Computed values

We ran PBEsol on Ag₂Si₄BiAs₅ (P1) and found that its atomic volume is 23.4 A^3/atom. When the (100) Mg₃ZnO₄ surface (Imm2) (7.0 Å thick) is calculated with r2SCAN+D3(BJ), the E_vac − E_VBM is 5.27 eV. We ran HSEsol on a Ge_Sb center (next to 3 Ag) in Ba₂AgAuSb₂ (P-6m2) (1/8 substitution) and found that its density of states N(E) averaged over approximately EF ± 0.4 eV is 0.172 states/eV per atom. We ran r2SCAN on Fe substituting for Co in L12 TiCo3 (Pm-3m) (1 in 24) (remark: doubtful) and found that its density of states N(E) averaged over approximately EF ± 0.4 eV is 0.728 states/eV per atom, its spin polarization P close to the Fermi level is -87.16 % and its largest single-site spin moment (m_max) is 2.467 μB.